Simulation summary

When the point defect Cr(Ge) in diamond-cubic Ge (No. 227) (net charge: -1, number of unpaired electrons: 3) is calculated with GGA-PBEsol (remark: from a small supercell, whose images affect the defect strongly; the host's gap nearly or wholly closes in this functional), the Cr–Ge stretching force constant for the 3 nearest Ge neighbors is 7.3 eV/Å² and the Cr–Ge stretching force constant for the 4th nearest Ge atom is 7.9 eV/Å².